First-principles data

MS0 predicts that a phosphorus-for-germanium substitution (PGe) in GaCa$_{2}$GeAs (P2$_{1}$/m) (1-in-6 replacement) (remark: doubtful: it includes the strain energy of another functional's geometry) has a substitution energy E$_{sub}$ of -0.4 eV.
PBEsol predicts that ordered Hf$_{0.5}$Zr$_{0.5}$Ga(110) (I4$_{1}$md) (8.1 Å thick) has a DOS within ~0.2 eV of E$_{F}$ of 0.875 states/eV per atom.
PBEsol predicts that a neutral rhodium-site vacancy (VRh) (next to 3 Ga and 6 Pu) in GaRhPu (P31m) (27-atom supercell, elemental reference states) (remark: not the ground state) has a defect formation enthalpy ΔH$_{f}$ of 1.8 eV.
r²SCAN+D3(BJ)-ATM+SOC predicts that Ga$_{2}$ZnCu$_{9}$ (P4/mmm) has a DOS within ~0.4 eV of E$_{F}$ of 0.276 states/eV per atom.
r²SCAN+SOC gives neutral interstitial nitrogen (N$_{\mathrm{i}}$) in MoTa (P4mm) (24-site supercell) a DOS within ~0.4 eV of E$_{F}$ of 0.524 states/eV per atom.
HSE06+D3(BJ) gives a sheet of NbTi2SnS8 (C2) (1 layer) a work function φ of 5.6 eV.
PET-OMat-S (machine-learned potential) predicts that In5N3P2 (R3m) (remark: without LO-TO splitting) has a highest Γ-point phonon frequency of 512 cm^-1.
r²SCAN+SOC gives a silicon-for-antimony substitution (SiSb) in MgNaSb (P4/nmm) (1-in-16 replacement) (remark: doubtful: it includes the strain energy of another functional's geometry) a substitution energy E$_{sub}$ of 2.3 eV.